{"formula": "interstitial O2 molecule in InGaZnO4 (amorphous, low density, 4.75 g/cm³)", "case": "charge state 0, triplet O2, neither O atom bonded to a metal", "xc": "r2SCAN", "remark": "a learned potential made the glass", "O–O bond length [Å]": 1.205, "highest defect-mode frequency in the harmonic, fixed-host approximation [1/cm]": 1608, "mean Bader charge on those oxygen atoms [e]": -0.01}
{"formula": "a-In-Ga-Zn-O (In:Ga:Zn = 3:2:1) containing an O_i defect", "case": "charge 0, as a peroxide ion, with O bonded to Ga at 1.91 Å, In at 2.16 Å, and O bonded to Zn at 1.98 Å, Ga at 2.01 Å", "xc": "r2SCAN", "remark": "a learned potential made the glass", "O–O bond length [Å]": 1.466, "highest defect-mode frequency in the harmonic, fixed-host approximation [1/cm]": 910, "mean Bader charge on those oxygen atoms [e]": -0.71}